DFT results

crystal	symmetry	theory	D(E) averaged from about 0.2 eV below to about 0.2 eV above E_F [states/eV per atom]	average v_F [10⁵ m/s]
Ag1 Al1 Au1	No. 160	GGA-PBE	0.268	10.51